{"formula": "Cu", "sg": "#225", "case": "cleavage along a (100) plane doped with Ag at Cu sites, silver sheet concentration 3.92/nm², equivalent to 1 in every 4 primitive planar cells, neutral supercell, split at an interlayer distance of 1.79 Å", "xc": "DFT (r2SCAN)", "remark": "this method missed its lab check", "change in relaxed ideal work of fracture per Ag atom (energy at the new surface minus that in the bulk, negative if embrittling) [eV]": -0.68, "relative shift of the relaxed separation work from the pure-crystal value [%]": -12.3}